{"compound": "GaN", "system": "hydrogen–vacancy defect pair (H_i–V_Ga), charge -1, spin 1/2, about C1 symmetry, nucleus: Ga with 4 N at 1.94 to 1.95 Å, 4.74 Å from the atom with the most spin", "method": "PBEsol on HSE06 geometries", "C_Q(⁶⁹Ga) [MHz]": 2.40, "integrated spin magnetization in the atom's Voronoi volume [electrons]": 0.003}
{"compound": "beta-Ga2O3", "space_group": "C2/m", "system": "Si on Ga's site next to a vacancy of Ga, charge -1, spin 1/2, on the Ga site with 4 O at a mean 1.84 Å and the Ga site with 4 O at a mean 1.84 Å, about Cs symmetry, nucleus: Ga with 4 O at 1.83 to 1.87 Å, 4.14 Å from the atom with the most spin, mean of 2 alike", "method": "HSE", "remark": "this charge is never the stable one; the sign means little, as η is near 1", "C_Q(⁶⁹Ga) [MHz]": 16.3, "EFG asymmetry parameter η": 0.95}
{"compound": "InGaZnO4", "space_group": "P2/m", "system": "nitrogen–lithium defect pair (N_O–Li_Zn), Ga and Zn ordered in rows, charge -1, spin 1/2, on the O site with 2 Ga and 2 Zn at a mean 2.03 Å, about Cs symmetry, nucleus: Ga with 4 O at 1.88 to 2.09 Å and 1 N at 1.90 Å, 1.9 Å from the atom with the most spin, mean of 2 alike", "method": "PBEsol on HSE06 geometries", "C_Q(⁶⁹Ga) [MHz]": -21.1, "integrated spin magnetization in the atom's Voronoi volume [electrons]": -0.006}